First-principles data

crystal	symmetry	method	remark	formation energy referenced to the Cm phases of ZnHgS2 and ZnCdS2 [meV per atom]
triclinic Hg2CdZn3S6	#1	PBE+D3(BJ)	doubtful: it includes the strain energy of another functional's geometry	-0.197